When the reaction O-Cr(acac)2* + H2O → O-Cr(OH)(acac)* + Hacac (co-reactant's ligand exchange; following O-H* + Cr(acac)3 → O-Cr(acac)2* + Hacac; the grafted Cr is bonded to one O and one OH of the surface) on α-cristobalite SiO2(101) with 4.9 Q3 silanols (single Si-OH) per nm² (1.63 nm² cell) is calculated with r2SCAN+rVV10, the change in zero-point energy on adsorption, before reaction is 0.13 eV and the zero-point energy correction to the reaction energy from the separated reactants to the separated products is 0.06 eV. When the reaction Si-H* + SiH2(NHtBu)2 → Si-SiH2(NHtBu)* + tBuNH2 (ligand exchange on a hydrogen-ended surface) on Si(100)-(2×1), with one H on each dimer atom (1.18 nm² cell) is calculated with r2SCAN+rVV10, the ZPE contribution to the adsorption energy of the intact reactant is 0.00 eV and the zero-point energy correction to the reaction energy (separated reactants to separated products) is 0.08 eV. When the reaction AlCl3(g) → AlCl2* + Cl* (dissociative adsorption) at the two atoms of one dimer (bare Ge and bare Ge) on H-terminated Ge(001)-(2×1) except at the reaction site (2.56 nm² cell) is calculated with r2SCAN+rVV10, the change in zero-point energy on adsorption, before reaction is 0.03 eV and the ΔE_ZPE of the product state, referenced to the separated reactants is 0.02 eV.